Simulation summary

When Ca₂PdAu (Amm2) is calculated with r2SCAN meta-GGA, the modulus of rigidity (G) is 23 GPa and the Young's modulus is 61 GPa.

When Pd₅AlSi (P4/mmm) is calculated with r2SCAN meta-GGA, the modulus of rigidity (G) is 67 GPa and the Young's modulus is 180 GPa.

When CsScS₂ (P3₁21) is calculated with r2SCAN meta-GGA, the modulus of rigidity (G) is 12 GPa and the Young's modulus is 32 GPa.

When BiMg2V3O12 (C2/c) is calculated with r²SCAN+U, the modulus of rigidity (G) is 47 GPa and the Young's modulus is 116 GPa.

We ran r2SCAN meta-GGA on Mg₃Pt₃Au₂Be (P-62m) and found that its modulus of rigidity (G) is 39 GPa and its Young's modulus is 107 GPa.

When Bi₂₀Se₃ (R-3m) is calculated with r²SCAN+D4, the modulus of rigidity (G) is 16 GPa and the Young's modulus is 42 GPa.

When ScCuSb (F-43m) is calculated with r2SCAN meta-GGA, the modulus of rigidity (G) is 42 GPa and the Young's modulus is 110 GPa.

When CdZn₂O₃ (Cmc2₁) is calculated with r²SCAN+rVV10, the modulus of rigidity (G) is 29 GPa and the Young's modulus is 82 GPa.